First-principles data

orthorhombic Ba1 Ge2 Rh3 (space group #74) | r²SCAN | unscreened Drude plasma energy 3.84 eV | minimum Drude plasma frequency over polarization directions 2.46 eV | lowest-energy plasmon 11.86 eV | αs (opaque sample) 46 % | visible transmittance T_vis at a film thickness of 10 nm 26 % | spectral extent of optical hyperbolicity 0.00 eV
Sc3RhB7 (space group Cmcm) | r²SCAN | unscreened Drude plasma energy 2.51 eV | minimum Drude plasma frequency over polarization directions 2.15 eV | lowest-energy plasmon 20.18 eV | αs (opaque sample) 52 % | visible transmittance T_vis at a film thickness of 10 nm 29 % | spectral extent of optical hyperbolicity 0.00 eV
tetragonal Ge4 Pt3 Ru1 Y2 (space group #115) | r²SCAN | unscreened Drude plasma energy 4.04 eV | minimum Drude plasma frequency over polarization directions 2.05 eV | lowest-energy plasmon 17.57 eV | plasmonic quality factor −ε1/ε2 at 633 nm 0.18 | αs (opaque sample) 44 % | visible transmittance T_vis at a film thickness of 10 nm 29 %
orthorhombic Ga1 Mo1 Ti3 (space group #63) | r²SCAN | unscreened Drude plasma energy 2.46 eV | minimum Drude plasma frequency over polarization directions 2.02 eV | lowest-energy plasmon 18.17 eV | αs (opaque sample) 40 % | visible transmittance T_vis at a film thickness of 10 nm 16 % | spectral extent of optical hyperbolicity 0.00 eV
orthorhombic Co1 Hf1 Ni1 Pt1 (space group #47) | r²SCAN | unscreened Drude plasma energy 3.22 eV | minimum Drude plasma frequency over polarization directions 2.95 eV | lowest-energy plasmon 15.60 eV | αs (opaque sample) 44 % | visible transmittance T_vis at a film thickness of 10 nm 10 % | spectral extent of optical hyperbolicity 0.00 eV
orthorhombic Ge2 Ni4 Sc2 Si2 Zr1 (space group #71) | r²SCAN | unscreened Drude plasma energy 2.81 eV | minimum Drude plasma frequency over polarization directions 2.34 eV | lowest-energy plasmon 17.98 eV | αs (opaque sample) 49 % | visible transmittance T_vis at a film thickness of 10 nm 23 % | spectral extent of optical hyperbolicity 0.00 eV
Pd2Pt8Al (space group Immm) | r²SCAN | unscreened Drude plasma energy 4.18 eV | minimum Drude plasma frequency over polarization directions 3.53 eV | lowest-energy plasmon 22.68 eV | plasmonic quality factor −ε1/ε2 at 633 nm 0.75 | αs (opaque sample) 26 % | visible transmittance T_vis at a film thickness of 10 nm 18 %
La3Rh4Ga4 (space group I-43m) | r²SCAN | unscreened Drude plasma energy 3.11 eV | lowest-energy plasmon 12.66 eV | αs (opaque sample) 46 % | visible transmittance T_vis at a film thickness of 10 nm 26 % | interband ε2 averaged over 800–2500 nm 31
orthorhombic Sb2 Si2 Tm5 (space group #64) | r²SCAN | unscreened Drude plasma energy 2.10 eV | minimum Drude plasma frequency over polarization directions 1.40 eV | lowest-energy plasmon 15.57 eV | αs (opaque sample) 55 % | visible transmittance T_vis at a film thickness of 10 nm 29 % | spectral extent of optical hyperbolicity 0.00 eV
Sc2GeS (space group R-3m) | r²SCAN | unscreened Drude plasma energy 2.86 eV | minimum Drude plasma frequency over polarization directions 2.51 eV | lowest-energy plasmon 17.79 eV | αs (opaque sample) 55 % | visible transmittance T_vis at a film thickness of 10 nm 33 % | spectral extent of optical hyperbolicity 0.00 eV
tetragonal Ba2 Ge3 Pd1 Pt4 (space group #115) | r²SCAN | unscreened Drude plasma energy 3.99 eV | minimum Drude plasma frequency over polarization directions 2.32 eV | lowest-energy plasmon 12.28 eV | plasmonic quality factor −ε1/ε2 at 633 nm 0.15 | αs (opaque sample) 42 % | visible transmittance T_vis at a film thickness of 10 nm 34 %
monoclinic Co1 Ge3 Y2 (space group #8) | r²SCAN | unscreened Drude plasma energy 2.84 eV | minimum Drude plasma frequency over polarization directions 2.27 eV | lowest-energy plasmon 16.01 eV | αs (opaque sample) 45 % | visible transmittance T_vis at a film thickness of 10 nm 24 % | spectral extent of optical hyperbolicity 0.00 eV
tetragonal Au3 Sn4 Sr2 Zn1 (space group #115) | r²SCAN | unscreened Drude plasma energy 4.89 eV | minimum Drude plasma frequency over polarization directions 3.84 eV | lowest-energy plasmon 12.00 eV | αs (opaque sample) 41 % | visible transmittance T_vis at a film thickness of 10 nm 27 % | spectral extent of optical hyperbolicity 0.00 eV
α-WP₂ | r²SCAN | unscreened Drude plasma energy 2.90 eV | minimum Drude plasma frequency over polarization directions 2.12 eV | αs (opaque sample) 55 % | visible transmittance T_vis at a film thickness of 10 nm 26 % | spectral extent of optical hyperbolicity 0.00 eV | interband ε2 averaged over 800–2500 nm 17
tetragonal Mg2 Sb1 (space group #129) | r²SCAN | unscreened Drude plasma energy 5.34 eV | minimum Drude plasma frequency over polarization directions 3.85 eV | lowest-energy plasmon 13.26 eV | αs (opaque sample) 46 % | visible transmittance T_vis at a film thickness of 10 nm 33 % | spectral extent of optical hyperbolicity 0.00 eV
cubic Ge1 Mg1 Pd1 Rh1 (space group #216) | r²SCAN | unscreened Drude plasma energy 5.76 eV | lowest-energy plasmon 17.60 eV | plasmonic quality factor −ε1/ε2 at 633 nm 0.05 | αs (opaque sample) 42 % | visible transmittance T_vis at a film thickness of 10 nm 44 % | interband ε2 averaged over 800–2500 nm 19
orthorhombic Cu1 Hf1 Ni1 (space group #65) | r²SCAN | unscreened Drude plasma energy 4.20 eV | minimum Drude plasma frequency over polarization directions 3.57 eV | lowest-energy plasmon 12.50 eV | αs (opaque sample) 51 % | visible transmittance T_vis at a film thickness of 10 nm 25 % | spectral extent of optical hyperbolicity 0.00 eV
monoclinic Ag2 Au1 Zn7 (space group #8) | r²SCAN | unscreened Drude plasma energy 7.24 eV | minimum Drude plasma frequency over polarization directions 6.88 eV | lowest-energy plasmon 10.42 eV | plasmonic quality factor −ε1/ε2 at 633 nm 0.77 | αs (opaque sample) 23 % | visible transmittance T_vis at a film thickness of 10 nm 19 %
tetragonal Fe1 Rh4 Ti5 (space group #123) | r²SCAN | unscreened Drude plasma energy 3.89 eV | minimum Drude plasma frequency over polarization directions 3.83 eV | lowest-energy plasmon 10.95 eV | αs (opaque sample) 42 % | visible transmittance T_vis at a film thickness of 10 nm 26 % | spectral extent of optical hyperbolicity 0.00 eV
monoclinic Se6 Ta2 Ti1 (space group #12) | r2SCAN+rVV10 | unscreened Drude plasma energy 3.80 eV | minimum Drude plasma frequency over polarization directions 1.17 eV | lowest-energy plasmon 20.23 eV | αs (opaque sample) 57 % | visible transmittance T_vis at a film thickness of 10 nm 66 % | spectral extent of optical hyperbolicity 0.37 eV
cubic Co4 Sn1 Zr1 (space group #216) | r²SCAN | unscreened Drude plasma energy 2.00 eV | lowest-energy plasmon 16.04 eV | plasmonic quality factor −ε1/ε2 at 633 nm 0.14 | αs (opaque sample) 40 % | visible transmittance T_vis at a film thickness of 10 nm 17 % | interband ε2 averaged over 800–2500 nm 43
orthorhombic Ag5 Sb1 (space group #38) | r²SCAN | unscreened Drude plasma energy 6.32 eV | minimum Drude plasma frequency over polarization directions 5.86 eV | lowest-energy plasmon 9.37 eV | plasmonic quality factor −ε1/ε2 at 633 nm 1.0 | αs (opaque sample) 25 % | visible transmittance T_vis at a film thickness of 10 nm 29 %
monoclinic Ag1 Ga1 Sr2 (space group #11) | r²SCAN | unscreened Drude plasma energy 2.70 eV | minimum Drude plasma frequency over polarization directions 1.55 eV | lowest-energy plasmon 9.56 eV | plasmonic quality factor −ε1/ε2 at 633 nm 0.52 | αs (opaque sample) 41 % | visible transmittance T_vis at a film thickness of 10 nm 46 %
TiNb2Al2 (space group P4/mbm) | r²SCAN | unscreened Drude plasma energy 3.73 eV | minimum Drude plasma frequency over polarization directions 2.51 eV | lowest-energy plasmon 5.98 eV | αs (opaque sample) 48 % | visible transmittance T_vis at a film thickness of 10 nm 26 % | spectral extent of optical hyperbolicity 0.00 eV
Ti6AuC4 (space group Cmcm) | r²SCAN | unscreened Drude plasma energy 2.83 eV | minimum Drude plasma frequency over polarization directions 1.67 eV | lowest-energy plasmon 11.44 eV | αs (opaque sample) 47 % | visible transmittance T_vis at a film thickness of 10 nm 28 % | spectral extent of optical hyperbolicity 0.00 eV
monoclinic Au6 Ga1 Zn2 (space group #12) | r²SCAN | unscreened Drude plasma energy 7.36 eV | minimum Drude plasma frequency over polarization directions 7.08 eV | plasmonic quality factor −ε1/ε2 at 633 nm 1.5 | αs (opaque sample) 20 % | visible transmittance T_vis at a film thickness of 10 nm 30 % | spectral extent of optical hyperbolicity 0.00 eV
monoclinic In1 Pd4 Sn1 (space group #12) | r²SCAN | unscreened Drude plasma energy 7.17 eV | minimum Drude plasma frequency over polarization directions 6.99 eV | plasmonic quality factor −ε1/ε2 at 633 nm 0.76 | αs (opaque sample) 30 % | visible transmittance T_vis at a film thickness of 10 nm 43 % | spectral extent of optical hyperbolicity 0.00 eV
Na2TlIn6 (space group R-3m) | r²SCAN | unscreened Drude plasma energy 4.95 eV | minimum Drude plasma frequency over polarization directions 4.43 eV | lowest-energy plasmon 10.76 eV | plasmonic quality factor −ε1/ε2 at 633 nm 1.2 | αs (opaque sample) 22 % | visible transmittance T_vis at a film thickness of 10 nm 19 %
cubic Al1 Mg1 Ni1 Pd1 (space group #216) | r²SCAN | unscreened Drude plasma energy 7.43 eV | lowest-energy plasmon 15.86 eV | plasmonic quality factor −ε1/ε2 at 633 nm 0.57 | αs (opaque sample) 33 % | visible transmittance T_vis at a film thickness of 10 nm 41 % | interband ε2 averaged over 800–2500 nm 5.3
tetragonal Co1 Pt5 (space group #123) | r²SCAN | unscreened Drude plasma energy 6.91 eV | minimum Drude plasma frequency over polarization directions 5.39 eV | plasmonic quality factor −ε1/ε2 at 633 nm 0.79 | αs (opaque sample) 24 % | visible transmittance T_vis at a film thickness of 10 nm 17 % | spectral extent of optical hyperbolicity 0.00 eV
orthorhombic Co3 Ga1 (space group #71) | r²SCAN | unscreened Drude plasma energy 6.63 eV | minimum Drude plasma frequency over polarization directions 6.32 eV | lowest-energy plasmon 16.56 eV | plasmonic quality factor −ε1/ε2 at 633 nm 0.45 | αs (opaque sample) 34 % | visible transmittance T_vis at a film thickness of 10 nm 32 %
orthorhombic Ca1 Ga1 Mg1 Pt1 (space group #36) | r²SCAN | unscreened Drude plasma energy 4.40 eV | minimum Drude plasma frequency over polarization directions 2.34 eV | lowest-energy plasmon 12.00 eV | plasmonic quality factor −ε1/ε2 at 633 nm 0.86 | αs (opaque sample) 38 % | visible transmittance T_vis at a film thickness of 10 nm 42 %